{"formula": "MoRu2", "sg": "C2/m", "case": "+3% uniaxial strain along [100], other dimensions held", "xc": "AM05", "mean density of states in a window of roughly ±0.2 eV centred on EF [states/eV per atom]": 0.854, "E_strain [meV per atom]": 20.33, "stress along the uniaxial loading direction (positive for tension) [GPa]": 14.76}
{"formula": "Cd2Al3", "sg": "P-3m1", "xc": "r²SCAN", "cell volume per atom [Å³/atom]": 21}
{"formula": "monoclinic HgAsP", "sg": "C2, #5", "xc": "HSE06", "theoretical bandgap [eV]": 0.0}
{"formula": "orthorhombic Cu2GaBSe4", "sg": "Ama2, #40", "xc": "PET-OMat-S (machine-learned potential)", "G_VRH [GPa]": 31.40, "Hill-averaged Young's modulus [GPa]": 81.73, "νH": 0.301, "polycrystalline P-wave velocity [km s⁻¹]": 4.505, "polycrystalline transverse sound velocity [km s⁻¹]": 2.402, "Debye characteristic temperature from elastic data [K]": 294.5}
{"formula": "trigonal SrCaAu2Sn2", "sg": "P-3m1, #164", "xc": "PET-OMat-S (machine-learned potential)", "cell volume per atom [Å³/atom]": 26}
{"formula": "orthorhombic Mo2NiPt", "sg": "Pmm2, #25", "xc": "HSE06", "theoretical bandgap [eV]": 0.0}
{"formula": "orthorhombic Cd5Cu", "sg": "Pmmm, #47", "xc": "r²SCAN", "cell volume per atom [Å³/atom]": 20}
{"formula": "monoclinic Nb2Zr2Se7Te", "sg": "Pm, #6", "xc": "r2SCAN+D3(BJ)", "ρ [g/cm^3]": 6.011, "mean NN distance [Å]": 2.640, "cell parameter a [Å]": 6.335, "b-axis lattice constant [Å]": 3.637, "cell length c [Å]": 12.57, "conventional unit cell angle β [degrees]": 90.06}